Calculated properties

- GeSi3 (space group P-4m2), Ba on Ge's site, an ordered alloy: DD-RSH-CAM (remark: this charge state isn't settled) distance from the Ba atom to its nearest neighbour, Si (charge +1) 3.13 Å, displacement of the Ba atom from the lattice site (charge +1) 0.96 Å